Computed values

PBEsol gives CaNbNO2 (P4mm) a frequency of the highest optical mode at Γ in the computed cell of 925.7 cm-1.
r2SCAN+D3(BJ) gives HgHBr (P1) (remark: doubtful) a calculated band gap Eg of 2.29 eV.
r2SCAN gives In2P2S2Te5Se (P1) (uniaxially strained by +0.5% along [010]) (remark: doubtful) a static dielectric constant of 12.6.
r2SCAN0 gives BaSr2Pb3Se6 (C2/m) a calculated band gap Eg of 3.05 eV.
MACE-MPA-0 (machine-learned potential) gives HfFe4Pd (F-43m) a mean atomic volume of 13.7 Å^3/atom.
PET-MAD-S 1.6 (machine-learned potential) gives RuCuIn (P4/nmm) a ΔHf of 0.07 eV per atom.
r2SCAN gives LiZnBiF6 (P3) a ΔHf of -2.66 eV per atom.
PBEsol+D3(BJ) predicts that ZnCdP4 (Pc) (shear strain of +1.5% between the [010] and [001] directions) has an energy relative to the unstrained structure of 0.510 meV atom⁻¹ and a shear stress τ of 0.533 GPa.